cubic BeSe(100) slab [F-43m], 18.1 Å slab, with a stepped cut in a cell of 5.17 × 5.17 Å / r2SCAN (remark: may depend on the slab's thickness; may be a surface state) / depth of the highest filled level below the vacuum level: 6.00 eV